Calculated properties

r²SCAN gives Bi-doped Σ9 (221)[1-10] symmetric tilt grain boundary of fcc Au (substitutional at the most open Au site, one solute per 0.77 nm²) (remark: this method missed its lab check) an E_seg relative to a substitutional site in bulk Au (negative if bound) of -0.49 eV.